compound; theory; remark; result
film of cubic TaC(100) on rutile CoF₂(110); r²SCAN+rVV10; this method failed a lab check: work of separation; work of separation 1.18 J/m²
Fm-3m NdSe(100) on Imma BaPbO3(100); r²SCAN+rVV10; -; "shortest distance across 2.06 Å; interface dipole -2.62 eV"